Simulation summary

MgPd<sub>2</sub>Al<sub>2</sub> in P4/mbm / r2SCAN / real relative permittivity (n² − k²) at 633 nm: -5.9 / imaginary relative permittivity (2nk) at 633 nm: 17
Pd6PtGe in Cmmm / r2SCAN / real relative permittivity (n² − k²) at 633 nm: -8.6 / imaginary relative permittivity (2nk) at 633 nm: 21
Mg<sub>4</sub>Ir<sub>7</sub>Ge<sub>6</sub> in Im-3m / r2SCAN / real relative permittivity (n² − k²) at 633 nm: 14 / imaginary relative permittivity (2nk) at 633 nm: 15
W<sub>3</sub>Mo<sub>5</sub> in Pmm2 / r2SCAN / real relative permittivity (n² − k²) at 633 nm: 4.2 / imaginary relative permittivity (2nk) at 633 nm: 30
Er2Ni2Ga in Immm / r2SCAN / real relative permittivity (n² − k²) at 633 nm: -1.5 / imaginary relative permittivity (2nk) at 633 nm: 18
NaLi<sub>4</sub>Cu<sub>3</sub>F<sub>12</sub> in Im-3 / r2SCAN / real relative permittivity (n² − k²) at 633 nm: 3.2 / imaginary relative permittivity (2nk) at 633 nm: 0.04
Ca<sub>2</sub>LaZn<sub>2</sub>Ga<sub>2</sub> in R-3m / r2SCAN / real relative permittivity (n² − k²) at 633 nm: -6.0 / imaginary relative permittivity (2nk) at 633 nm: 16
TaZnAl4 in Pmmm / r2SCAN / real relative permittivity (n² − k²) at 633 nm: 9.0 / imaginary relative permittivity (2nk) at 633 nm: 35
YB2C2 in P4/mbm / r2SCAN / real relative permittivity (n² − k²) at 633 nm: -0.18 / imaginary relative permittivity (2nk) at 633 nm: 5.9
Zr<sub>2</sub>TaTe<sub>6</sub> in C2/m / r2SCAN+rVV10 / real relative permittivity (n² − k²) at 633 nm: 1.6 / imaginary relative permittivity (2nk) at 633 nm: 6.4
TaRh in P4/mmm / r2SCAN / real relative permittivity (n² − k²) at 633 nm: 8.6 / imaginary relative permittivity (2nk) at 633 nm: 26
RbTe<sub>2</sub>O<sub>6</sub> in Fd-3m / r2SCAN / real relative permittivity (n² − k²) at 633 nm: -0.46 / imaginary relative permittivity (2nk) at 633 nm: 0.75
TaWSi<sub>4</sub> in C2/m / r2SCAN / real relative permittivity (n² − k²) at 633 nm: 20 / imaginary relative permittivity (2nk) at 633 nm: 11
Cu<sub>2</sub>ZnInSe<sub>4</sub> in I-42m / r2SCAN / real relative permittivity (n² − k²) at 633 nm: 4.6 / imaginary relative permittivity (2nk) at 633 nm: 0.86
HfCr<sub>3</sub>Ge<sub>2</sub> in P6<sub>3</sub>/mmc / r2SCAN / real relative permittivity (n² − k²) at 633 nm: 9.2 / imaginary relative permittivity (2nk) at 633 nm: 27
ZnAl in R-3m / r2SCAN / real relative permittivity (n² − k²) at 633 nm: -43 / imaginary relative permittivity (2nk) at 633 nm: 35
Sc<sub>2</sub>Rh<sub>3</sub>Si<sub>5</sub> in C2/c / r2SCAN / real relative permittivity (n² − k²) at 633 nm: 5.9 / imaginary relative permittivity (2nk) at 633 nm: 18
LaInAl in P-6m2 / r2SCAN / real relative permittivity (n² − k²) at 633 nm: 3.1 / imaginary relative permittivity (2nk) at 633 nm: 16
Ni<sub>4</sub>Zn<sub>3</sub>Ga<sub>2</sub> in C2/m / r2SCAN / real relative permittivity (n² − k²) at 633 nm: -4.0 / imaginary relative permittivity (2nk) at 633 nm: 12
NiTi<sub>3</sub>S<sub>6</sub> in R-3 / r2SCAN / real relative permittivity (n² − k²) at 633 nm: 4.8 / imaginary relative permittivity (2nk) at 633 nm: 9.8
Sr<sub>4</sub>SbAs<sub>2</sub> in I-42d / r2SCAN+rVV10 / real relative permittivity (n² − k²) at 633 nm: 6.1 / imaginary relative permittivity (2nk) at 633 nm: 0.22
CuAgAl<sub>2</sub> in P4/mmm / r2SCAN / real relative permittivity (n² − k²) at 633 nm: -21 / imaginary relative permittivity (2nk) at 633 nm: 18
Zr<sub>2</sub>Rh<sub>5</sub>Ge in Pbam / r2SCAN / real relative permittivity (n² − k²) at 633 nm: 15 / imaginary relative permittivity (2nk) at 633 nm: 29
LaScPt2 in Amm2 / r2SCAN / real relative permittivity (n² − k²) at 633 nm: 5.7 / imaginary relative permittivity (2nk) at 633 nm: 15
Pd3Zn3Al2 in P-62m / r2SCAN / real relative permittivity (n² − k²) at 633 nm: -8.6 / imaginary relative permittivity (2nk) at 633 nm: 18
Sc<sub>4</sub>Pb<sub>2</sub>N in I4/mmm / r2SCAN / real relative permittivity (n² − k²) at 633 nm: 3.9 / imaginary relative permittivity (2nk) at 633 nm: 21
Zr<sub>3</sub>Rh<sub>2</sub>PdZn<sub>3</sub> in P-62m / r2SCAN / real relative permittivity (n² − k²) at 633 nm: 2.9 / imaginary relative permittivity (2nk) at 633 nm: 20
FeNi<sub>5</sub>Al<sub>4</sub> in P4/mmm / r2SCAN / real relative permittivity (n² − k²) at 633 nm: -1.4 / imaginary relative permittivity (2nk) at 633 nm: 10
MnRh in Cmmm / r2SCAN / real relative permittivity (n² − k²) at 633 nm: -1.7 / imaginary relative permittivity (2nk) at 633 nm: 35
Ag4Au in C2/m / r2SCAN / real relative permittivity (n² − k²) at 633 nm: -17 / imaginary relative permittivity (2nk) at 633 nm: 1.9
CaPd2SnSb in P4/nmm / r2SCAN / real relative permittivity (n² − k²) at 633 nm: -9.5 / imaginary relative permittivity (2nk) at 633 nm: 9.1
YRu<sub>4</sub>As<sub>12</sub> in Im-3 / r2SCAN / real relative permittivity (n² − k²) at 633 nm: 17 / imaginary relative permittivity (2nk) at 633 nm: 17